According to HSE06 + SOC, electron carriers in Ag₃SF (space group R3, rhombohedral) has a S (900 K, doping 1e+18 cm⁻³) of -495 uV/K, a S (900 K, doping 1e+19 cm⁻³) of -300 uV/K and a S (900 K, doping 1e+20 cm⁻³) of -129 uV/K.
According to r2SCAN+rVV10, MgIn₂Te₄ (space group R3̄m, rhombohedral) has a mass-specific isochoric heat capacity at 298 K of 0.221 J/(g K).
According to r2SCAN+rVV10, Y₄GeTe₄ (space group C2/m, monoclinic) has an Y RMS displacement per axis at 0 K of 0.041 angstrom, a Ge RMS displacement per axis at 0 K of 0.041 angstrom and a Te RMS displacement per axis at 0 K of 0.039 angstrom.
At the r²SCAN level, LaPtO₃ (space group Pbcm, orthorhombic) (remark: without LO-TO splitting) shows a highest Γ-point phonon frequency of 674 cm-1.
At the HSE06 + SOC level, electron carriers in AuInSnSe₃ (space group Cmcm, orthorhombic) shows a S (300 K, doping 1e+18 cm⁻³) of -474 uV/K, a S (300 K, doping 1e+19 cm⁻³) of -280 uV/K, a S (300 K, doping 1e+20 cm⁻³) of -118 uV/K and a S (300 K, doping 1e+21 cm⁻³) of -29 uV/K.
According to r²SCAN, weberite-type Ag₂Te₂O₇ (remark: has imaginary modes; without LO-TO splitting) has a highest Γ-point phonon frequency of 776 cm-1.
At the r²SCAN level, CaCu(SeO₃)₂ (space group C2/c, monoclinic) (at 600 K) shows a 100 × F_cubic/F_harmonic at classical thermal displacements of 23, a percentage of the inverse lifetime of heat-carrying phonons due to four-phonon collisions of 16 and a 100 × κC/(κP + κC) of 26.
According to r2SCAN+rVV10, PbTiO3 (space group R-3) (at 300 K) has a lattice contribution to the thermal conductivity parallel to a of 6.5 W/m-K, a b-direction phonon thermal conductivity kph of 6.5 W/m-K and a κ_lat (c axis) of 1.5 W/m-K. In experiments on PbTiO3 (P4mm), the thermal conductivity is 2 W/(m K) (single crystal).